Crystal	Space group	System	Theory	Remark	Result
H-terminated Si(100)-(2×1) (one H per dimer atom)	-	etch step (*O)(*Si)(*SiH)SiF + HF(g) + H2O(g) → (*Si)(*SiH)SiF2···*OH + H2O(g) (HF adding across the Si-O back bond, with H2O as the proton's relay; O inserted in one of its back bonds), 1.18 nm² surface cell	HSE06-D3(BJ)//r2SCAN+rVV10 with a ωB97M-V cluster correction	not checked against measurements; a better way to the gas may need less	desorption energy of the gas-phase product 0.71 eV
rhombohedral bismuth(III) telluride	#166	C interstitial defect	r2SCAN+rVV10	-	distance between C and its nearest neighbor Te in the +4 charge state 2.21 angstrom; distance between C and its nearest neighbor Te in the +3 charge state 2.10 angstrom; distance between C and its nearest neighbor Te in the +2 charge state 2.23 angstrom; distance between C and its nearest neighbor Te in the -2 charge state 2.12 angstrom
Mo(CO)6* dissociation into Mo(CO)5* and CO* on O-precovered Mo(110) (11.4 O/nm²)	-	surface cell area 1.75 nm²	r2SCAN+rVV10//rev-vdW-DF2	the same calculation in rev-vdW-DF2 missed its lab check on clean surfaces' barriers; the layer has a lower arrangement that the search missed; the layer rearranges into a higher form than its reference, and a lower one may exist	transition-state energy referenced to the vapour-phase reactant -1.16 eV; transition-state energy relative to that on the clean surface, both referenced to the gas phase 3.99 eV
hexagonal tantalum mononitride	#187	WC-type, [0001] tension under a constant hydrostatic pressure of 4 GPa, other stress components relaxed, stress and strain relative to the hydrostatic state	DFT (r2SCAN)	past the first instability in r2SCAN	length of the most stretched Ta–N bond at 17.5% tensile strain 2.367 angstrom; length of the most stretched Ta–N bond at 20% tensile strain 2.391 angstrom; length of the most stretched Ta–N bond at 22.5% tensile strain 2.417 angstrom; length of the most stretched Ta–N bond at 25% tensile strain 2.442 angstrom; length of the most stretched Ta–N bond at 27.5% tensile strain 2.469 angstrom; length of the most stretched Ta–N bond at 30% tensile strain 2.496 angstrom